DFT results

[r2SCAN+rVV10] Cs2ZnGeS4 (space group Fddd): effective mass of electrons along the crystallographic c axis = 0.54 m_e, electron effective mass along [100] = 0.60 m_e, electron effective mass along [010] = 0.61 m_e
[HSE06] Br6Rb4Sn (space group R-3c, no. 167): calculated direct band gap = 4.16 eV, calculated Eg^SOC = 3.93 eV, calculated spin-orbit-corrected direct band-gap energy = 3.94 eV
[r2SCAN+rVV10] C16H28MnN10O10 (space group P-1, no. 2): saturation magnetic polarisation Js = 0.10 T
[r2SCAN+U] F7NpRb2 (space group C2/c, no. 15): number of 2p electrons per fluorine atom in filled states = 5.5, band center ε_2p − E_VBM of occupied F states = -2.27 eV
[r²SCAN] RbLiSi2O5 (space group P21): unsigned quadrupole coupling constant (QCC) of Li = 0.208 MHz, highest Li NQR frequency = 0.109 MHz
[r2SCAN+rVV10] C7H16ClN3SSn (space group P-1, no. 2): number of 5p electrons per tin atom in filled states = 1.4, band center ε_5p − E_VBM of occupied Sn states = -3.07 eV, number of 2p electrons per carbon atom in filled states = 3.0, band center ε_2p − E_VBM of occupied C states = -4.94 eV, number of 3p electrons per sulfur atom in filled states = 4.3, band center ε_3p − E_VBM of occupied S states = -2.43 eV
[r²SCAN] Y3Co8Al (space group R3m): magnetic moment = 0.88 Bohr magnetons per atom
[r²SCAN] Ca12MgZn6 (space group Im-3, no. 204): shear modulus G = 11.1 GPa, elastic modulus = 29.0 GPa, Poisson's ratio = 0.31, ρ = 2.50 g/cm³, bulk modulus = 25.3 GPa, AU = 0.00
[r²SCAN] Au2CaGa2Mg2 (space group R-3m, no. 166): plasma energy ħω_p = 5.70 eV, root-mean-square Fermi velocity = 8.57 ×10⁵ m/s, electrical resistivity times electron MFP = 13.5 ×10⁻¹⁶ Ω m², lowest free-carrier plasma energy = 4.90 eV, maximum plasma frequency = 6.06 eV, resistivity × MFP along the best axis = 12.5 ×10⁻¹⁶ Ω m²
[r²SCAN] La5O12Tc2 (space group C2/m, no. 12): volume = 15.2 Å³ per atom
[r²SCAN] AlMn4Ti5 (space group P4/mmm, no. 123) (remark: metallic, and in good metals electrons carry most of the heat): bulk modulus divided by modulus of rigidity = 1.71, compressional wave velocity = 5.71 km s⁻¹, transverse speed of sound = 3.27 km s⁻¹, average elastic wave velocity vm = 3.63 km s⁻¹, T_Debye = 448 K, lower limit of lattice thermal conductivity = 1.2 W/m-K
[r²SCAN] Sr2MgPd3Zn4 (space group P-4m2): color coordinate L* = 87, CIELAB a* = -3, CIELAB b* = 12, C* (CIELAB color) = 12
[r²SCAN] RbLiSO3·2H2O (space group Cm): formation energy per atom = -1.47 eV per atom
[r²SCAN] Ca2Pt4Zn3 (space group Cmce, no. 64): average Bader volume of Ca = 12.7 Å^3, average Bader volume of Pt = 23.5 Å^3, average Bader volume of Zn = 13.0 Å^3
[r2SCAN+U] BaC2FeO6 (space group P-1, no. 2): calculated direct band gap = 3.28 eV
[r²SCAN] ErAgSn (space group P-62m), 119Sn Mössbauer spectrum: average Mössbauer isomer shift (IS) referenced to CaSnO3 or SnO2 = 1.71 mm/s